DFT results

La₂SeF₂Cl₂ (R3̄m, No. 166) (+1.2% uniaxial deformation along [11̄00]) was studied in r2SCAN+D4, where its computed VBM–CBM gap equals 3.06 eV.

Within DSH, Al₃PAs₂ (P3m1, No. 156) (+1% uniaxial deformation along [11̄00]) is found to have a computed Eg (direct) of 3.027 eV.